With r²SCAN, we obtain for TiNi5Sb (P4/mmm) an intraband plasma frequency of 2.24 eV, a square root of the mean-square Fermi velocity of 1.95 ×10⁵ m/s, a ρ·λ of 23.2 ×10⁻¹⁶ Ω m², a minimum unscreened plasma frequency of 1.89 eV, a highest plasma frequency ωp in any direction of 2.39 eV and a best-axis ρλ of 20.3 ×10⁻¹⁶ Ω m². Calculations on Ti2O (Pnnm) with r²SCAN yield an intraband plasma frequency of 2.36 eV, a square root of the mean-square Fermi velocity of 2.67 ×10⁵ m/s, a ρ·λ of 24.9 ×10⁻¹⁶ Ω m², a minimum unscreened plasma frequency of 1.42 eV, a highest plasma frequency ωp in any direction of 3.25 eV and a best-axis ρλ of 15.0 ×10⁻¹⁶ Ω m². Calculations on Cs4Au7Sn2 (R-3m) with r²SCAN yield an intraband plasma frequency of 2.33 eV, a square root of the mean-square Fermi velocity of 5.33 ×10⁵ m/s, a ρ·λ of 51.8 ×10⁻¹⁶ Ω m², a minimum unscreened plasma frequency of 1.94 eV, a highest plasma frequency ωp in any direction of 2.97 eV and a best-axis ρλ of 34.7 ×10⁻¹⁶ Ω m². Calculations on ZnAl (Cm) with r²SCAN yield an intraband plasma frequency of 10.80 eV, a square root of the mean-square Fermi velocity of 15.0 ×10⁵ m/s, a ρ·λ of 6.59 ×10⁻¹⁶ Ω m², a minimum unscreened plasma frequency of 10.49 eV, a highest plasma frequency ωp in any direction of 11.09 eV and a best-axis ρλ of 6.36 ×10⁻¹⁶ Ω m². With r²SCAN, we obtain for Mn4Rh8Ga3Ge (R-3m) an intraband plasma frequency of 3.86 eV, a square root of the mean-square Fermi velocity of 5.82 ×10⁵ m/s, a ρ·λ of 20.5 ×10⁻¹⁶ Ω m², a minimum unscreened plasma frequency of 3.86 eV, a highest plasma frequency ωp in any direction of 3.88 eV and a best-axis ρλ of 20.1 ×10⁻¹⁶ Ω m². Calculations on Er2NiAs2 (P6_3/mmc) with r²SCAN yield an intraband plasma frequency of 2.10 eV, a square root of the mean-square Fermi velocity of 3.99 ×10⁵ m/s, a ρ·λ of 48.2 ×10⁻¹⁶ Ω m², a minimum unscreened plasma frequency of 1.69 eV, a highest plasma frequency ωp in any direction of 2.28 eV and a best-axis ρλ of 42.9 ×10⁻¹⁶ Ω m². With r²SCAN, we obtain for Ba3Au4 (Cmcm) an intraband plasma frequency of 2.85 eV, a square root of the mean-square Fermi velocity of 3.93 ×10⁵ m/s, a ρ·λ of 25.9 ×10⁻¹⁶ Ω m², a minimum unscreened plasma frequency of 2.76 eV, a highest plasma frequency ωp in any direction of 3.01 eV and a best-axis ρλ of 22.4 ×10⁻¹⁶ Ω m². With r²SCAN, we obtain for Cr3GaCN (P-3m1) an intraband plasma frequency of 1.89 eV, a square root of the mean-square Fermi velocity of 1.81 ×10⁵ m/s, a ρ·λ of 29.5 ×10⁻¹⁶ Ω m², a minimum unscreened plasma frequency of 0.75 eV, a highest plasma frequency ωp in any direction of 2.25 eV and a best-axis ρλ of 21.3 ×10⁻¹⁶ Ω m². With r²SCAN, we obtain for BaSr3Mg8 (R3m) an intraband plasma frequency of 3.46 eV, a square root of the mean-square Fermi velocity of 4.17 ×10⁵ m/s, a ρ·λ of 19.4 ×10⁻¹⁶ Ω m², a minimum unscreened plasma frequency of 3.36 eV, a highest plasma frequency ωp in any direction of 3.50 eV and a best-axis ρλ of 18.8 ×10⁻¹⁶ Ω m². Calculations on MgIn (I4_1/amd) with r²SCAN yield an intraband plasma frequency of 8.33 eV, a square root of the mean-square Fermi velocity of 12.8 ×10⁵ m/s, a ρ·λ of 9.43 ×10⁻¹⁶ Ω m², a minimum unscreened plasma frequency of 8.03 eV, a highest plasma frequency ωp in any direction of 8.90 eV and a best-axis ρλ of 8.67 ×10⁻¹⁶ Ω m². With r²SCAN, we obtain for MnNi2Pt (I-4m2) an intraband plasma frequency of 4.24 eV, a square root of the mean-square Fermi velocity of 2.73 ×10⁵ m/s, a ρ·λ of 8.90 ×10⁻¹⁶ Ω m², a minimum unscreened plasma frequency of 3.45 eV, a highest plasma frequency ωp in any direction of 4.59 eV and a best-axis ρλ of 7.72 ×10⁻¹⁶ Ω m². Calculations on Au6InGa (P4/mmm) with r²SCAN yield an intraband plasma frequency of 7.53 eV, a square root of the mean-square Fermi velocity of 11.1 ×10⁵ m/s, a ρ·λ of 9.85 ×10⁻¹⁶ Ω m², a minimum unscreened plasma frequency of 7.46 eV, a highest plasma frequency ωp in any direction of 7.57 eV and a best-axis ρλ of 9.75 ×10⁻¹⁶ Ω m².